Calculated properties

When the gold interstitial in wurtzite CdS in P6_3mc, hexagonal is calculated with HSE06 + a hydrogenic model with r2SCAN's band mass (remark: a lower state may be missing; spin-orbit coupling matters here, and is left out; less sure for a partly filled d or f shell; this method missed its lab check), the transition level above valence band (+1/0) is 2.20 eV and the transition level below conduction band (+1/0) is 0.03 eV.
When an O atom (bonded to 1 In, 1 Ga and 2 Zn; 3.26 Å from the defect) at an O vacancy with one H 2.6 Å away (charge -1; as H on metal; the missing O was bonded to 2 In and 2 Zn; the metals nearest to the vacant site are Zn at 1.6 Å, In at 1.9 Å, In at 2.1 Å, Zn at 2.5 Å and Zn at 3.5 Å) in a-In–Ga–Zn–O with cation ratio In:Ga:Zn = 2:1:1 is calculated with LAK on r2SCAN geometries (remark: such values missed their lab check; a learned potential made the glass; metals trap two of the electrons, and in HSE06 such forms are almost never as stable as charge +1), the quadrupole coupling C_Q of ¹⁷O is -1.35 MHz.